Computed values

At the GGA-PBEsol level, rhombohedral BaSnO3 in #167 shows a lowest optical phonon at the zone centre (negative if imaginary) of -42.90 cm⁻¹. At the rVV10 level, trigonal InGa7Se6S2 in #156 (+2% strain applied along the [11-20] axis) shows a lowest optical phonon at the zone centre (negative if imaginary) of 11.94 cm⁻¹. According to SevenNet-0 (machine-learned potential), trigonal LiSrCuF6 in #149 has a lowest optical phonon at the zone centre (negative if imaginary) of 83.30 cm⁻¹. According to HSE, rhombohedral Ga3AlPAs3 in #160 (ε_biax = -1.2% in the (11-20) plane) has a lowest optical phonon at the zone centre (negative if imaginary) of 53.29 cm⁻¹. At the PET-OMat-S (machine-learned potential) level, HfZnBi in I4/mmm (on the lattice of TiZnBi) shows a lowest optical phonon at the zone centre (negative if imaginary) of 62.37 cm⁻¹. According to GGA-PBEsol, rhombohedral In3Ga2As4Bi in #160 has a lowest optical phonon at the zone centre (negative if imaginary) of 19.43 cm⁻¹. According to GGA-PBEsol, ScInAl2N4 in C2/m (+0.8% biaxial strain in the (100) plane) has a lowest optical phonon at the zone centre (negative if imaginary) of 161.1 cm⁻¹, a mean lattice thermal conductivity at 300 K of 11.09 W/(m K) and a mean lattice thermal conductivity at 300 K with a single isotope of each element of 11.09 W/(m K). At the optB88-vdW level, orthorhombic Ba2PbF6 in #71 (ε_biax = -0.8% in the (010) plane) shows a lowest optical phonon at the zone centre (negative if imaginary) of 61.71 cm⁻¹. At the r²SCAN level, 2H-ScCuO2 in P63/mmc (-3% uniaxial strain along [1-100]) shows a lowest optical phonon at the zone centre (negative if imaginary) of 52.59 cm⁻¹, a mean electronic relative permittivity of 5.553 and a long-wavelength refractive index (mean over directions) of 2.357. At the r²SCAN level, tetragonal Ti2AlRh in #123 shows a lowest optical phonon at the zone centre (negative if imaginary) of 135.0 cm⁻¹. At the r²SCAN level, rhombohedral InScAl3N5 in #160 (uniaxial ε_[0001] = +2.4%, ε_⊥ = 0) shows a lowest optical phonon at the zone centre (negative if imaginary) of 74.90 cm⁻¹, a mean electronic relative permittivity of 5.324 and a long-wavelength refractive index (mean over directions) of 2.308. At the LDA level, trigonal Cu2ZrP2 in #164 shows a lowest optical phonon at the zone centre (negative if imaginary) of 111.6 cm⁻¹.